Relaxed structures from a DFT study of interstitial H near the interface of orthorhombic Hf0.5Zr0.5O2(100) on amorphous Al2O3

They can include metastable forms and reference structures, such as a clean host or a free molecule. Learned potentials proposed many of the starting structures, and made any amorphous part.

A periodic cell (Al54HHf25O181Zr25, net moment 1 μB), relaxed in r2SCAN:
286
Lattice="11.3069 0 0 0.0483 11.343 0 0 0 24.4208" pbc="T T T"
O 7.11 3.956 0.025
O 6.196 1.59 0.077
O 8.618 6.119 0.146
O 3.614 8.182 0.107
O 7.512 8.701 0.114
O 4.486 10.773 0.088
O 1.385 3.407 0.153
O 4.692 4.479 0.214
O 10.078 10.081 0.376
O 8.992 2.173 0.497
O 11.127 6.45 0.507
O 1.814 10.983 0.519
Zr 6.424 11.091 0.934
Zr 4.139 6.386 1.046
Zr 1.911 1.649 1.129
Zr 8.864 4.247 1.137
Zr 11.1 8.321 1.224
Hf 5.54 3.036 1.449
Hf 1.075 5.066 1.408
Hf 9.876 0.614 1.543
Hf 7.547 7.21 1.495
Hf 3.252 9.732 1.458
O 3.788 1.814 1.791
O 8.169 10.945 1.96
O 10.653 4.036 2.062
O 1.549 8.593 2.06
O 5.93 6.159 2.217
O 9.442 7.916 2.408
O 0.417 1.13 2.49
O 7.309 3.403 2.549
O 2.797 5.634 2.518
O 5.093 10.206 2.464
O 6.065 1.21 2.694
O 3.868 7.994 2.725
O 1.635 3.389 2.77
O 8.371 5.664 2.78
O 10.578 10.264 2.855
O 0.378 6.401 3.091
O 7.096 8.532 3.101
O 2.648 10.93 3.123
O 9.395 1.754 3.215
O 4.877 3.929 3.208
Zr 4.356 0.634 3.724
Zr 8.803 9.656 3.703
Zr 11.152 2.886 3.773
Zr 2.117 7.427 3.784
Zr 6.59 5.122 3.855
Hf 7.557 1.835 4.07
Hf 3.074 4.081 4.105
Hf 9.885 6.364 4.059
Hf 5.33 8.65 4.083
Hf 0.806 10.893 4.096
O 3.176 2.015 4.618
O 10.008 4.334 4.649
O 0.942 8.855 4.644
O 7.709 11.107 4.618
O 5.437 6.61 4.685
O 0.15 1.276 5.131
O 2.413 5.82 5.123
O 9.218 8.088 5.082
O 4.694 10.383 5.124
O 6.942 3.526 5.185
O 5.804 1.3 5.374
O 1.318 3.548 5.396
O 8.094 5.83 5.359
O 3.556 8.123 5.379
O 10.364 10.367 5.432
O 8.84 2.004 5.824
O 4.348 4.287 5.831
O 11.122 6.558 5.809
O 6.638 8.841 5.798
O 2.091 11.079 5.835
Zr 1.957 1.79 6.408
Zr 8.761 4.069 6.407
Zr 4.226 6.356 6.406
Zr 11.004 8.624 6.402
Zr 6.514 10.899 6.398
Hf 9.994 0.619 6.724
Hf 0.963 5.135 6.719
Hf 7.773 7.399 6.681
Hf 3.259 9.694 6.738
Hf 5.506 2.882 6.753
O 6.098 6.245 7.22
O 3.794 1.712 7.297
O 10.613 3.932 7.276
O 1.536 8.575 7.287
O 8.332 10.828 7.305
O 0.471 1.102 7.746
O 2.726 5.662 7.71
O 7.268 3.407 7.776
O 9.49 7.961 7.768
O 5.042 10.202 7.807
O 8.544 5.595 7.941
O 6.157 1.15 8.038
O 3.895 7.954 8.004
O 10.668 10.201 8.03
O 1.631 3.386 8.056
O 0.362 6.289 8.443
O 7.119 8.626 8.422
O 9.407 1.756 8.493
O 4.901 3.998 8.481
O 2.692 10.799 8.505
Zr 4.395 0.591 9.047
Zr 6.663 5.206 9.014
H 7.329 7.256 8.962
Zr 2.107 7.379 9.009
Zr 11.121 2.863 9.058
Zr 8.879 9.754 9.087
Hf 0.838 10.827 9.306
Hf 7.605 1.873 9.423
Hf 3.113 4.012 9.367
Hf 9.876 6.393 9.357
Hf 5.314 8.599 9.441
O 5.314 6.535 9.834
O 3.194 1.968 9.938
O 0.922 8.811 9.912
O 10.092 4.365 10.004
O 7.714 11.181 9.978
O 2.427 5.729 10.248
O 0.193 1.191 10.323
O 7.009 3.597 10.374
O 9.28 8.128 10.416
O 4.723 10.342 10.528
O 8.105 5.859 10.59
O 10.306 10.447 10.634
O 5.739 1.351 10.716
O 1.315 3.474 10.735
O 3.506 8.078 10.674
O 6.756 8.881 11.008
O 8.888 2.02 11.174
O 4.347 4.229 11.231
O 11.119 6.619 11.18
O 2.099 10.914 11.2
Zr 1.884 1.56 11.547
Zr 4.099 6.272 11.646
Zr 8.632 4.152 11.685
Zr 11.059 8.761 11.654
Zr 6.522 10.864 11.709
Hf 0.799 5.059 11.886
Hf 7.88 7.419 11.975
Hf 3.383 9.55 12.135
Hf 10.013 0.623 12.181
Hf 5.344 2.746 12.213
O 5.908 6.831 12.35
O 10.464 4.125 12.673
O 2.34 5.937 12.74
O 8.446 10.681 12.705
O 3.436 1.97 12.771
O 1.502 8.544 12.799
O 0.391 1.638 12.954
O 7.094 3.402 12.992
O 8.327 5.721 13.13
O 9.676 8.09 13.138
O 11.109 10.363 13.123
O 6.121 0.926 13.217
O 5.197 9.806 13.201
O 3.813 7.714 13.443
O 7.383 8.276 13.833
O 9.42 1.983 13.917
O 1.374 3.874 13.923
Al 5.626 7.806 13.899
O 2.859 10.461 13.911
Al 10.973 2.98 13.964
O 4.415 3.818 14.129
Al 2.104 7.17 14.059
Al 8.679 9.518 14.085
Al 2.902 2.906 14.192
Al 1.191 9.927 14.205
Al 7.912 2.736 14.384
O 0.31 6.376 14.479
Al 6.399 0.341 14.848
Al 7.682 5.747 14.771
O 5.931 6.095 14.803
Al 10.177 7.36 14.75
Al 4.213 9.961 15.012
Al 4.476 5.185 15.201
O 1.579 8.436 15.297
O 7.785 10.566 15.267
O 8.09 4.146 15.442
Al 0.968 4.966 15.41
O 2.76 5.831 15.361
O 10.036 9.061 15.409
O 6.981 1.826 15.513
O 5.267 8.534 15.497
O 2.36 2.103 15.559
O 10.806 3.871 15.602
O 0.765 10.989 15.643
O 8.918 6.615 15.751
O 5.062 11.334 15.811
Al 1.656 0.909 16.514
O 3.234 9.949 16.53
Al 11.013 9.971 16.597
Al 9.374 3.989 16.676
O 4.444 4.887 16.952
Al 6.113 8.152 17.004
Al 2.211 8.649 16.956
Al 8.208 10.31 16.965
Al 7.318 1.994 17.207
O 1.167 5.235 17.228
O 9.07 2.329 17.288
O 7.851 8.636 17.335
O 6.644 6.462 17.428
Al 2.923 5.669 17.475
O 9.811 10.907 17.452
Al 4.337 11.011 17.497
Al 8.554 6.892 17.681
O 7.292 0.298 17.757
O 0.464 1.401 17.75
O 3.096 7.391 17.771
O 0.72 9.184 17.82
O 2.786 0.645 17.863
O 6.436 3.22 17.941
Al 5.934 4.864 17.913
O 5.34 9.429 17.925
O 8.981 5.085 18
Al 10.109 1.204 18.212
O 10.331 7.161 18.256
Al 0.215 5.86 18.599
O 5.052 0.295 19.015
Al 1.636 1.099 19.176
O 3.106 5.356 19.298
Al 0.041 8.347 19.308
Al 6.889 0.107 19.471
O 1.213 7.009 19.49
Al 4.991 9.239 19.61
O 1.662 2.855 19.741
O 5.845 4.96 19.675
O 7.977 6.823 19.716
O 10.18 2.115 19.774
O 10.845 4.742 19.779
Al 3.055 7.252 19.761
O 3.211 9.217 19.835
O 4.985 7.497 19.866
O 8.755 0.173 20.03
Al 9.033 5.142 19.959
O 0.518 11.198 19.975
O 9.823 8.913 20.135
Al 3.042 3.89 20.237
O 4.435 2.84 20.308
O 8.109 3.704 20.313
Al 6.301 6.478 20.34
Al 4.431 1.088 20.447
O 6.794 1.633 20.366
Al 0.069 3.204 20.41
Al 6.259 3.384 20.441
O 6.417 10.014 20.356
O 2.749 0.56 20.517
Al 8.584 1.977 20.637
Al 2.047 10.253 20.747
Al 10.238 10.603 20.66
O 0.819 8.949 20.973
Al 8.902 7.707 21.142
O 9.309 5.999 21.566
O 3.033 7.178 21.8
O 2.507 4.298 21.931
O 4.998 0.304 21.964
O 7.739 8.716 22.043
O 0.203 2.755 22.117
O 6.415 6.266 22.076
Al 6.32 10.303 22.104
O 6.2 3.528 22.261
O 8.72 2.066 22.406
O 0.462 6.353 22.434
Al 0.272 8.113 22.407
O 2.777 10.104 22.416
O 10.29 10.579 22.411
Al 2.123 5.905 22.638
O 5.291 8.901 22.555
Al 3.587 8.559 22.8
Al 1.782 2.98 22.907
O 9.866 7.994 22.897
Al 3.639 0.144 23.108
Al 6.584 7.788 23.113
Al 10.054 6.001 23.288
O 2.729 1.605 23.384
Al 7.251 2.496 23.358
Al 10.174 2.464 23.421
Al 6.043 4.984 23.393
Al 8.847 9.59 23.405
O 7.434 10.881 23.378
O 10.033 4.223 23.766
O 0.817 8.938 23.827
Al 0.25 10.68 23.816
O 11.149 1.097 24.227
O 5.915 6.687 24.329
O 2.415 5.838 24.367

A periodic cell (Al54HHf25O181Zr25, charge +1), relaxed in HSE06:
286
Lattice="11.3069 0 0 0.0483 11.343 0 0 0 24.4208" pbc="T T T"
O 7.124 3.963 0.035
O 6.22 1.597 0.088
O 3.624 8.179 0.112
O 7.53 8.693 0.108
O 4.495 10.783 0.091
O 1.394 3.397 0.164
O 4.713 4.497 0.227
O 8.636 6.114 0.162
O 10.082 10.078 0.385
O 9.008 2.192 0.496
O 11.145 6.464 0.513
O 1.821 10.991 0.514
Zr 6.43 11.105 0.924
Zr 4.155 6.385 1.043
Zr 1.926 1.641 1.119
Zr 8.882 4.252 1.132
Zr 11.113 8.32 1.216
Hf 1.086 5.07 1.403
Hf 9.885 0.622 1.538
Hf 5.553 3.044 1.452
Hf 7.563 7.218 1.492
Hf 3.258 9.736 1.452
O 3.79 1.831 1.805
O 8.168 10.97 1.964
O 10.66 4.06 2.074
O 1.546 8.618 2.068
O 5.938 6.196 2.233
O 9.463 7.933 2.417
O 0.43 1.149 2.48
O 7.321 3.421 2.548
O 2.806 5.652 2.51
O 5.099 10.223 2.463
O 6.067 1.227 2.703
O 3.867 8.012 2.735
O 1.64 3.407 2.779
O 8.382 5.677 2.788
O 10.572 10.297 2.869
O 0.395 6.427 3.092
O 7.116 8.559 3.098
O 2.664 10.955 3.115
O 9.416 1.784 3.205
O 4.898 3.962 3.203
Zr 4.36 0.644 3.71
Zr 8.809 9.664 3.689
Zr 11.165 2.896 3.757
Zr 6.612 5.134 3.842
Zr 2.12 7.44 3.77
Hf 7.577 1.849 4.056
Hf 3.089 4.09 4.091
Hf 9.898 6.388 4.06
Hf 5.343 8.669 4.072
Hf 0.819 10.903 4.089
O 3.215 2.034 4.632
O 7.753 11.127 4.635
O 10.046 4.355 4.657
O 5.493 6.636 4.702
O 0.978 8.874 4.657
O 0.185 1.293 5.118
O 2.448 5.837 5.107
O 9.243 8.117 5.087
O 4.718 10.405 5.123
O 6.97 3.54 5.165
O 5.835 1.308 5.375
O 1.344 3.562 5.405
O 8.12 5.843 5.37
O 3.584 8.138 5.383
O 10.409 10.381 5.444
O 8.883 2.042 5.812
O 4.382 4.315 5.82
O 11.16 6.588 5.807
O 6.652 8.877 5.8
O 2.127 11.104 5.831
Zr 1.97 1.802 6.393
Zr 8.803 4.088 6.364
Zr 4.252 6.37 6.356
Zr 11.03 8.64 6.393
Zr 6.544 10.914 6.374
Hf 10.011 0.627 6.716
Hf 5.513 2.886 6.723
Hf 0.997 5.157 6.714
Hf 7.777 7.434 6.701
Hf 3.277 9.715 6.733
O 3.799 1.758 7.315
O 10.616 3.995 7.302
O 6.101 6.261 7.275
O 1.569 8.606 7.303
O 8.337 10.856 7.325
O 0.482 1.129 7.725
O 7.298 3.422 7.725
O 2.766 5.692 7.687
O 9.538 7.967 7.762
O 5.078 10.224 7.816
O 6.159 1.177 8.041
O 8.521 5.662 7.954
O 3.955 7.941 8.031
O 10.675 10.21 8.033
O 1.64 3.409 8.061
O 7.184 8.54 8.448
O 9.437 1.784 8.483
O 4.941 4.017 8.49
O 0.413 6.31 8.454
O 2.722 10.829 8.5
Zr 6.775 5.074 8.94
Zr 4.406 0.631 9.048
Zr 11.137 2.88 9.042
H 4.726 6.414 9.049
Zr 2.128 7.41 9.004
Zr 8.881 9.716 9.071
Hf 0.852 10.829 9.299
Hf 7.649 1.808 9.422
Hf 3.134 3.996 9.371
Hf 9.921 6.404 9.36
Hf 5.407 8.736 9.389
O 5.36 6.505 9.771
O 0.962 8.82 9.933
O 3.224 1.985 9.973
O 10.106 4.383 10.024
O 7.723 11.152 9.984
O 2.557 5.762 10.204
O 0.233 1.212 10.283
O 7.1 3.574 10.299
O 9.313 8.123 10.417
O 8.053 5.895 10.505
O 4.753 10.392 10.508
O 10.329 10.445 10.631
O 5.769 1.369 10.742
O 1.331 3.51 10.732
O 3.593 8.076 10.659
O 6.769 8.904 10.99
O 8.911 2.011 11.173
O 11.138 6.617 11.175
O 2.122 10.937 11.197
O 4.388 4.237 11.254
Zr 1.868 1.566 11.542
Zr 8.612 4.156 11.651
Zr 4.048 6.268 11.692
Zr 11.066 8.765 11.659
Zr 6.519 10.872 11.727
Hf 0.736 5.027 11.925
Hf 7.869 7.425 11.949
Hf 3.381 9.539 12.118
Hf 10.003 0.606 12.199
Hf 5.293 2.718 12.272
O 5.884 6.85 12.283
O 10.409 4.109 12.695
O 2.304 5.928 12.723
O 8.437 10.678 12.716
O 3.39 1.968 12.798
O 1.51 8.537 12.787
O 0.378 1.646 12.931
O 7.098 3.359 12.954
O 8.283 5.707 13.07
O 9.672 8.083 13.122
O 11.125 10.351 13.113
O 6.08 0.895 13.238
O 5.194 9.769 13.154
O 3.802 7.673 13.433
O 7.375 8.257 13.804
O 9.423 1.944 13.926
O 1.339 3.879 13.905
Al 5.616 7.803 13.868
O 2.871 10.428 13.91
Al 10.953 2.963 13.978
O 4.388 3.799 14.147
Al 2.087 7.154 14.06
Al 8.66 9.501 14.088
Al 2.858 2.909 14.213
Al 1.198 9.915 14.21
Al 7.918 2.719 14.365
O 0.295 6.367 14.467
Al 7.675 5.739 14.736
Al 10.172 7.364 14.742
O 5.918 6.078 14.757
Al 6.388 0.329 14.871
Al 4.199 9.94 15.031
Al 4.461 5.184 15.203
O 2.74 5.813 15.34
O 1.57 8.423 15.292
O 7.759 10.54 15.268
O 8.101 4.139 15.404
Al 0.95 4.962 15.415
O 10.027 9.06 15.391
O 6.989 1.817 15.501
O 5.266 8.521 15.477
O 2.28 2.13 15.573
O 10.798 3.859 15.604
O 0.766 10.978 15.64
O 8.904 6.611 15.715
O 5.042 11.321 15.814
Al 1.624 0.91 16.529
O 3.225 9.928 16.541
Al 11 9.97 16.589
Al 9.36 3.974 16.672
O 4.431 4.903 16.951
Al 6.107 8.147 16.994
Al 2.192 8.636 16.959
Al 8.193 10.299 16.966
Al 7.316 1.992 17.199
O 1.157 5.239 17.225
O 9.063 2.319 17.301
O 7.843 8.623 17.323
O 6.637 6.457 17.412
O 9.793 10.895 17.437
Al 2.909 5.662 17.494
Al 4.319 11.001 17.504
O 7.277 0.294 17.747
Al 8.544 6.881 17.671
O 0.436 1.365 17.774
O 3.082 7.383 17.77
O 0.7 9.173 17.809
O 2.77 0.641 17.858
O 6.431 3.23 17.896
Al 5.925 4.866 17.91
O 5.339 9.422 17.921
O 8.978 5.083 17.983
Al 10.076 1.176 18.252
O 10.316 7.157 18.257
Al 0.203 5.862 18.596
O 5.043 0.292 19.013
Al 1.622 1.088 19.184
O 3.096 5.35 19.306
Al 11.338 8.343 19.306
Al 6.878 0.114 19.462
O 1.206 7.009 19.482
Al 4.995 9.23 19.609
O 1.663 2.848 19.747
O 5.842 4.949 19.673
O 7.971 6.81 19.717
O 10.183 2.13 19.789
O 10.839 4.743 19.774
Al 3.049 7.253 19.762
O 3.216 9.209 19.838
O 4.985 7.49 19.866
O 8.782 0.192 19.982
Al 9.03 5.145 19.954
O 0.516 11.187 19.99
O 9.821 8.908 20.14
Al 3.041 3.883 20.244
O 4.437 2.834 20.325
O 8.102 3.711 20.314
Al 6.297 6.466 20.343
Al 4.421 1.081 20.447
O 6.803 1.634 20.361
Al 0.074 3.213 20.415
O 6.415 10.023 20.355
O 2.743 0.549 20.517
Al 6.258 3.384 20.461
Al 8.588 1.991 20.636
Al 2.048 10.241 20.749
Al 10.238 10.595 20.663
O 0.816 8.943 20.973
Al 8.899 7.701 21.141
O 9.314 6 21.564
O 3.031 7.178 21.803
O 2.504 4.296 21.936
O 4.992 0.301 21.964
O 7.742 8.717 22.04
O 0.207 2.765 22.123
O 6.413 6.267 22.08
Al 6.312 10.302 22.106
O 6.212 3.533 22.276
O 8.725 2.071 22.407
O 0.466 6.357 22.445
Al 0.268 8.114 22.408
O 2.78 10.097 22.419
O 10.274 10.568 22.415
Al 2.126 5.905 22.641
O 5.294 8.898 22.557
Al 3.591 8.554 22.8
Al 1.784 2.98 22.913
O 9.866 7.988 22.902
Al 3.635 0.139 23.107
Al 6.591 7.79 23.111
Al 10.059 6.007 23.285
O 2.73 1.604 23.393
Al 7.269 2.508 23.367
Al 10.181 2.473 23.419
Al 6.06 4.991 23.401
Al 8.846 9.582 23.403
O 7.42 10.87 23.39
O 10.042 4.232 23.775
O 0.81 8.943 23.83
Al 0.24 10.678 23.813
O 11.147 1.092 24.223
O 5.935 6.691 24.338
O 2.434 5.833 24.367

A periodic cell (Al54HHf25O181Zr25, net moment 1 μB), relaxed in HSE06:
286
Lattice="11.3069 0 0 0.0483 11.343 0 0 0 24.4208" pbc="T T T"
O 7.102 3.963 0.043
O 6.2 1.592 0.088
O 3.604 8.173 0.11
O 7.509 8.688 0.128
O 4.47 10.787 0.089
O 1.366 3.4 0.155
O 4.691 4.491 0.224
O 8.61 6.118 0.188
O 10.056 10.079 0.392
O 8.973 2.189 0.498
O 11.117 6.467 0.521
O 1.792 10.997 0.518
Zr 6.404 11.103 0.937
Zr 4.132 6.377 1.041
Zr 1.896 1.653 1.123
Zr 8.85 4.251 1.153
Zr 11.082 8.322 1.232
Hf 1.057 5.068 1.411
Hf 3.221 9.737 1.44
Hf 5.525 3.036 1.453
Hf 7.55 7.226 1.527
Hf 9.859 0.622 1.552
O 3.761 1.828 1.794
O 8.143 10.961 1.983
O 10.633 4.048 2.071
O 1.517 8.607 2.066
O 5.914 6.219 2.239
O 5.074 10.196 2.444
O 0.41 1.148 2.487
O 2.778 5.652 2.512
O 9.436 7.937 2.45
O 7.288 3.41 2.55
O 6.032 1.211 2.695
O 3.822 8.004 2.721
O 1.613 3.411 2.771
O 8.346 5.672 2.808
O 10.557 10.3 2.868
O 0.36 6.413 3.101
O 2.647 10.934 3.116
O 9.384 1.772 3.214
O 4.867 3.967 3.19
O 7.1 8.548 3.186
Zr 4.326 0.642 3.726
Zr 8.806 9.684 3.728
Zr 11.145 2.891 3.774
Zr 2.083 7.428 3.789
Zr 6.562 5.133 3.866
Hf 5.269 8.643 4.024
Hf 7.539 1.841 4.061
Hf 3.059 4.096 4.099
Hf 9.867 6.368 4.089
Hf 0.803 10.91 4.104
O 3.167 2.033 4.6
O 0.944 8.87 4.649
O 10.023 4.335 4.66
O 5.44 6.626 4.689
O 7.676 11.096 4.661
O 0.138 1.287 5.124
O 2.406 5.836 5.114
O 9.166 8.11 5.136
O 4.743 10.385 5.119
O 6.952 3.538 5.164
O 5.76 1.365 5.342
O 1.319 3.555 5.399
O 8.117 5.798 5.388
O 3.569 8.136 5.373
O 10.37 10.367 5.433
O 8.817 1.999 5.823
O 4.372 4.333 5.795
O 11.117 6.585 5.811
O 2.123 11.11 5.813
O 6.542 8.775 5.938
Zr 1.942 1.804 6.406
Zr 8.755 4.036 6.409
Zr 4.23 6.363 6.407
Zr 11.03 8.641 6.412
Zr 6.454 11.047 6.429
Hf 9.962 0.597 6.747
Hf 0.954 5.141 6.729
H 5.93 8.752 6.695
Hf 5.481 2.93 6.75
Hf 7.898 7.314 6.783
Hf 3.275 9.714 6.755
O 6.102 6.259 7.243
O 3.741 1.891 7.31
O 10.576 3.972 7.294
O 1.543 8.597 7.294
O 8.295 10.81 7.331
O 0.464 1.095 7.73
O 2.733 5.653 7.683
O 7.265 3.431 7.757
O 9.603 7.926 7.803
O 5.183 10.014 7.836
O 6.173 1.17 8
O 8.49 5.663 7.993
O 3.906 7.922 7.999
O 10.636 10.201 8.034
O 1.576 3.408 8.065
O 9.407 1.776 8.474
O 4.922 4.032 8.486
O 0.407 6.275 8.454
O 7.229 8.414 8.486
O 2.704 10.777 8.482
Zr 4.379 0.521 8.963
Zr 6.643 5.171 9.02
Zr 2.147 7.357 9.007
Zr 11.111 2.852 9.06
Zr 8.83 9.697 9.095
Hf 0.825 10.796 9.302
Hf 7.608 1.853 9.436
Hf 3.116 3.956 9.358
Hf 9.932 6.391 9.395
Hf 5.408 8.564 9.452
O 5.394 6.52 9.842
O 3.222 1.951 9.947
O 0.953 8.789 9.913
O 10.105 4.366 10.009
O 7.745 11.175 9.982
O 2.485 5.707 10.229
O 0.219 1.182 10.296
O 7.058 3.607 10.338
O 9.339 8.114 10.443
O 8.1 5.89 10.551
O 4.762 10.321 10.558
O 10.337 10.428 10.633
O 5.812 1.357 10.725
O 1.331 3.461 10.728
O 3.544 8.046 10.663
O 6.844 8.914 10.997
O 8.924 2.031 11.156
O 4.385 4.223 11.232
O 11.16 6.605 11.183
O 2.114 10.896 11.189
Zr 1.907 1.535 11.517
Zr 4.118 6.258 11.639
Zr 8.639 4.159 11.659
Zr 11.087 8.756 11.655
Zr 6.528 10.871 11.703
Hf 0.821 5.033 11.892
Hf 7.901 7.419 11.971
Hf 3.413 9.528 12.12
Hf 10.03 0.613 12.175
Hf 5.335 2.711 12.219
O 5.915 6.868 12.331
O 10.463 4.129 12.662
O 2.365 5.925 12.73
O 8.459 10.691 12.72
O 3.422 1.972 12.772
O 1.519 8.532 12.797
O 0.401 1.647 12.92
O 7.111 3.369 12.957
O 8.322 5.706 13.101
O 9.698 8.087 13.134
O 11.136 10.355 13.116
O 6.098 0.9 13.223
O 5.228 9.772 13.204
O 3.825 7.699 13.436
O 7.411 8.252 13.841
O 9.439 1.976 13.905
Al 10.978 2.98 13.943
O 1.373 3.877 13.915
Al 5.639 7.819 13.886
O 2.887 10.439 13.902
Al 2.117 7.162 14.049
O 4.411 3.806 14.143
Al 8.688 9.513 14.084
Al 2.894 2.904 14.192
Al 1.216 9.915 14.197
Al 7.927 2.727 14.361
O 0.321 6.378 14.476
Al 7.687 5.751 14.746
Al 10.19 7.362 14.745
Al 6.408 0.322 14.848
O 5.936 6.086 14.785
Al 4.227 9.941 15.012
Al 4.48 5.182 15.199
O 1.59 8.428 15.293
O 7.789 10.549 15.274
O 8.094 4.145 15.411
Al 0.968 4.967 15.405
O 2.76 5.82 15.363
O 10.042 9.058 15.408
O 7.01 1.806 15.495
O 5.282 8.52 15.499
O 2.348 2.104 15.557
O 10.809 3.874 15.586
O 0.787 10.974 15.643
O 8.932 6.601 15.737
O 5.075 11.314 15.816
Al 1.671 0.899 16.511
O 3.248 9.929 16.531
Al 9.371 4 16.649
Al 11.025 9.965 16.592
O 4.451 4.903 16.954
Al 6.131 8.149 17.002
Al 2.212 8.639 16.953
Al 8.221 10.305 16.967
Al 7.334 1.991 17.19
O 1.164 5.232 17.227
O 9.085 2.336 17.263
O 7.865 8.631 17.337
O 6.657 6.462 17.428
O 9.825 10.908 17.449
Al 2.92 5.662 17.474
Al 4.346 10.994 17.496
Al 8.562 6.88 17.671
O 7.319 0.3 17.768
O 0.482 1.388 17.751
O 3.082 7.381 17.781
O 0.717 9.165 17.817
O 2.792 0.626 17.861
O 6.451 3.226 17.897
Al 5.945 4.862 17.907
O 5.351 9.415 17.934
O 8.986 5.079 17.99
Al 10.122 1.216 18.178
O 10.327 7.148 18.27
Al 0.212 5.848 18.602
O 5.061 0.297 19.003
Al 1.641 1.075 19.178
O 3.096 5.338 19.299
Al 0.04 8.333 19.314
Al 6.886 0.1 19.477
O 1.206 6.993 19.499
Al 4.989 9.213 19.615
O 5.855 4.943 19.673
O 7.975 6.807 19.729
O 10.167 2.086 19.762
O 1.656 2.829 19.757
O 10.839 4.72 19.774
Al 3.047 7.237 19.76
O 3.213 9.196 19.846
O 4.982 7.475 19.873
Al 9.031 5.135 19.96
O 0.522 11.182 19.99
O 8.73 0.15 20.081
Al 3.031 3.877 20.244
O 9.828 8.898 20.151
O 4.431 2.835 20.328
O 8.112 3.693 20.319
Al 6.3 6.46 20.347
Al 4.438 1.079 20.441
O 6.784 1.633 20.365
Al 0.055 3.179 20.404
O 6.394 10.013 20.367
O 2.759 0.536 20.512
Al 6.261 3.381 20.466
Al 8.575 1.96 20.643
Al 10.233 10.591 20.67
Al 2.047 10.235 20.751
O 0.819 8.936 20.983
Al 8.895 7.695 21.149
O 9.313 5.994 21.572
O 3.03 7.166 21.809
O 2.483 4.293 21.933
O 4.989 0.302 21.969
O 0.179 2.755 22.119
O 6.415 6.263 22.084
O 7.735 8.71 22.052
Al 6.304 10.299 22.114
O 6.208 3.532 22.28
O 8.713 2.067 22.413
Al 0.254 8.12 22.421
O 2.775 10.092 22.423
O 10.282 10.557 22.423
O 0.453 6.363 22.455
Al 2.11 5.902 22.643
O 5.288 8.893 22.568
Al 3.585 8.548 22.8
Al 1.758 2.977 22.906
O 9.851 7.984 22.917
Al 3.624 0.144 23.1
Al 6.582 7.782 23.123
Al 10.045 6.008 23.301
O 2.704 1.601 23.385
Al 7.263 2.506 23.381
Al 10.159 2.476 23.43
Al 6.045 4.989 23.406
Al 8.831 9.58 23.413
O 7.41 10.863 23.402
O 10.016 4.233 23.786
O 0.792 8.944 23.846
Al 0.222 10.681 23.827
O 11.12 1.097 24.235
O 5.906 6.681 24.335
O 2.41 5.826 24.371
